compound; system; theory; remark; percentage change from bulk in the separation of cation layers 1 and 2 (labelled from the surface inwards, mean of upper and lower faces) [%]; percentage change from bulk in the separation of cation layers 2 and 3 (labelled from the surface inwards, mean of upper and lower faces) [%]; percentage change from bulk in the separation of cation layers 3 and 4 (labelled from the surface inwards, mean of upper and lower faces) [%]; percentage change from bulk in the separation of cation layers 4 and 5 (labelled from the surface inwards, mean of upper and lower faces) [%]; percentage change from bulk in the separation of cation layers 5 and 6 (labelled from the surface inwards, mean of upper and lower faces) [%]
m-ZrO2 (-101) slab in vacuum (P21/c, 10 cation layers); nothing adsorbed on either face; r2SCAN+rVV10; this method missed its lab check; -12.4; -6.0; 1.6; -1.7; -0.8